DFT results

compound  space group  functional  B0 [GPa]
BiScSe3  R3m  r2SCAN+rVV10  36
rhombohedral CdF₆Pt  R3̄  DFT-r2SCAN  33
BiPd2Te3  P-3m1  r2SCAN+rVV10  62
tetragonal CaNRh  P4/mmm  DFT-r2SCAN  113
rhombohedral SeSn₂Te  R3m  r2SCAN+rVV10  25
rhombohedral Ga₂MgPd₂Zn₂  R3̄m  DFT-r2SCAN  103
triclinic C₁₀H₆N₆O₃  P1̄  r2SCAN+rVV10  14
Ag2ZrIn  Fm-3m  DFT-r2SCAN  115
orthorhombic BaFe₅O₁₅Sr₄  Cmmm  r2SCAN+U  161
hexagonal Ir₂RhSn₃Y₃  P6̄2m  DFT-r2SCAN  124
Ca2Ag3InAl4  P-4m2  DFT-r2SCAN  67
Tl2Ti(IO3)6  R-3  DFT-r2SCAN  30